CuHf2Ge4 in Cmcm, (170) facet / DFT (LDA) / surface energy 1.72 J/m2
wurtz-stannite FeCu2SiS4 / DFT-r2SCAN / density 3.94 g/cm³ / energy above competing phases -8 meV/atom / cohesive energy 4.19 eV/atom; vs lab value: density = 3.85 g/cm³ (orthorhombic, calculated from X-ray cell)
SiTe in Cmc21, (010) surface / r2SCAN+D4 / ionization energy 4.67 eV
BiLa3Te2 in P-3m1 / DFT-r2SCAN / bulk modulus 55 GPa
MoNdBO6 in P2_1/c / DFT-HSE06 (remark: 4f levels left out) / theoretical least direct gap 5.25 eV
Nb4H3Se2S6 in P-6m2 / r2SCAN+rVV10 / spin polarisation of the current, negative for the minority spin 27 % / root-mean-square Fermi velocity 1.62 10⁵ m/s / lowest plasma frequency of any direction 0.14 eV / resistivity times mean free path 149.1 10⁻¹⁶ Ω m² / resistivity times mean free path, along the best axis 101.6 10⁻¹⁶ Ω m² / plasma frequency along a 1.04 eV
CuBaSi in P2_13 / DFT-r2SCAN / resistivity at 300 K of a square wire 8 nm wide in r2SCAN, with any correction for spin-orbit coupling 145.4 μΩ cm / Drude lifetime of the electrons at 300 K in r2SCAN, with any correction for spin-orbit coupling 12.5 fs / phonon-limited resistivity at 77 K by Ziman's formula in r2SCAN, with any correction for spin-orbit coupling 15.40 μΩ cm / plasma energy in r2SCAN, with any correction for spin-orbit coupling 2.02 eV / rise of the phonon-limited resistivity with temperature at 300 K in r2SCAN, with any correction for spin-orbit coupling 0.365 % per K / ratio of the highest to the lowest resistivity by direction 1.00
Ni3Sr2Ge5 in Ibam, (021) facet, spin-restricted / DFT-r2SCAN / work function 3.68 eV